Simulation summary

ordered Si0.5Ge0.5 [#12], neutral vacant Si site (Va_Si) (site 2 of 3), 36-atom cell
functional: GGA-PBE
average displacement of first-nearest-neighbor atoms away from the defect site: -0.136 angstrom
largest displacement of a host atom: 0.455 angstrom

Co3Sn2S2 [R-3m], neutral S vacancy, 28-atom cell
functional: GGA-PBEsol
average displacement of first-nearest-neighbor atoms away from the defect site: -0.029 angstrom
largest displacement of a host atom: 0.129 angstrom

NbWS2Te2 [P-6m2], neutral S vacancy, 24-atom cell
functional: PBE+D3(BJ)
average displacement of first-nearest-neighbor atoms away from the defect site: 0.153 angstrom
largest displacement of a host atom: 0.427 angstrom

BiSb3Se3Te3 [#1], neutral vacant Se site (Va_Se) (next to 2 Bi and 4 Sb), 30-atom cell
functional: PBE+D3(BJ)
average displacement of first-nearest-neighbor atoms away from the defect site: -0.117 angstrom
largest displacement of a host atom: 0.359 angstrom

LaLuRh6B4 [#191], neutral Lu on the Rh site (Lu_Rh), 36-atom cell
functional: r2SCAN meta-GGA
average displacement of first-nearest-neighbor atoms away from the defect site: 0.259 angstrom
largest displacement of a host atom: 0.706 angstrom

ordered Mg0.75Cd0.25S [#221], neutral vacant S site (Va_S) (next to 6 Mg), 32-atom cell
functional: GGA-PBE
average displacement of first-nearest-neighbor atoms away from the defect site: -0.004 angstrom
largest displacement of a host atom: 0.019 angstrom

ordered Al0.5Ga0.5N [#166], neutral vacant Al site (Va_Al), 52-atom cell
functional: r2SCAN meta-GGA
average displacement of first-nearest-neighbor atoms away from the defect site: 0.146 angstrom
largest displacement of a host atom: 0.147 angstrom

Pb2Bi2Te5 [P-3m1], neutral Te vacancy (next to 6 Bi), 36-atom cell
functional: r²SCAN+rVV10
average displacement of first-nearest-neighbor atoms away from the defect site: -0.174 angstrom
largest displacement of a host atom: 0.597 angstrom

In2Ga2S2TeSe [#157], neutral vacant Ga site (Va_Ga) (site 4 of 4), 24-atom cell
functional: PBE+D3(BJ)
average displacement of first-nearest-neighbor atoms away from the defect site: 0.155 angstrom
largest displacement of a host atom: 0.632 angstrom

GeSi2 [P3m1], neutral Si vacancy (site 8 of 8), 36-atom cell
functional: DFT-LDA
average displacement of first-nearest-neighbor atoms away from the defect site: -0.306 angstrom
largest displacement of a host atom: 0.583 angstrom

In5GaAs3Sb3 [#6], neutral vacant As site (Va_As) (site 1 of 3), 24-atom cell
functional: GGA-PBEsol
average displacement of first-nearest-neighbor atoms away from the defect site: -0.209 angstrom
largest displacement of a host atom: 0.860 angstrom

Ge5Si7 [#8], neutral vacant Ge site (Va_Ge) (site 2 of 5), 24-atom cell
functional: GGA-PBE
average displacement of first-nearest-neighbor atoms away from the defect site: -0.053 angstrom
largest displacement of a host atom: 0.412 angstrom

Hf3S4Se2 [P-3m1], neutral Se-on-S antisite (site 1 of 2), 36-atom cell
functional: PBE+D3(BJ)
average displacement of first-nearest-neighbor atoms away from the defect site: 0.031 angstrom
largest displacement of a host atom: 0.037 angstrom

YGaAl4N6 [#8], neutral Ga on the Al site (Ga_Al) (site 4 of 4), 36-atom cell
functional: GGA-PBEsol
average displacement of first-nearest-neighbor atoms away from the defect site: 0.045 angstrom
largest displacement of a host atom: 0.061 angstrom

ordered In0.25Ga0.75Se [#156], neutral vacant Ga site (Va_Ga) (site 1 of 3), 32-atom cell
functional: PBE+D3(BJ)
average displacement of first-nearest-neighbor atoms away from the defect site: -0.437 angstrom
largest displacement of a host atom: 0.850 angstrom

TaSiC2 [#156], neutral vacant C site (Va_C) (site 4 of 6), 36-atom cell
functional: GGA-PBE
average displacement of first-nearest-neighbor atoms away from the defect site: 0.267 angstrom
largest displacement of a host atom: 0.541 angstrom

θ-alumina [#12], neutral vacant Al site (Va_Al) (6-fold site), 30-atom cell
functional: GGA-PBEsol
average displacement of first-nearest-neighbor atoms away from the defect site: 0.205 angstrom
largest displacement of a host atom: 0.362 angstrom

epsilon-hafnium dihydride [#139], neutral vacant Hf site (Va_Hf), 48-atom cell
functional: r2SCAN meta-GGA
average displacement of first-nearest-neighbor atoms away from the defect site: 0.012 angstrom
largest displacement of a host atom: 0.060 angstrom

Pb4SnS2Se3 [#12], neutral vacant Pb site (Va_Pb) (site 2 of 2), 30-atom cell
functional: r2SCAN meta-GGA
average displacement of first-nearest-neighbor atoms away from the defect site: 0.119 angstrom
largest displacement of a host atom: 0.287 angstrom

TaNbO5 [#6], neutral vacant Nb site (Va_Nb), 28-atom cell
functional: DFT-LDA
average displacement of first-nearest-neighbor atoms away from the defect site: 0.327 angstrom
largest displacement of a host atom: 1.435 angstrom

CsRbSnCl6 [#216], neutral Cs on the Rb site (Cs_Rb), 36-atom cell
functional: GGA-PBEsol
average displacement of first-nearest-neighbor atoms away from the defect site: 0.032 angstrom
largest displacement of a host atom: 0.034 angstrom

Co3NiSi8 [#47], neutral vacant Si site (Va_Si) (next to 2 Co and 2 Ni), 24-atom cell
functional: GGA-PBEsol
average displacement of first-nearest-neighbor atoms away from the defect site: -0.104 angstrom
largest displacement of a host atom: 0.115 angstrom

TaWMo2S8 [#25], neutral Ta on the Mo site (Ta_Mo) (site 1 of 2), 24-atom cell
functional: r²SCAN+rVV10
average displacement of first-nearest-neighbor atoms away from the defect site: 0.025 angstrom
largest displacement of a host atom: 0.040 angstrom

VW2N3 [#187], neutral vacant N site (Va_N) (next to 6 W), 24-atom cell
functional: GGA-PBEsol
average displacement of first-nearest-neighbor atoms away from the defect site: -0.027 angstrom
largest displacement of a host atom: 0.038 angstrom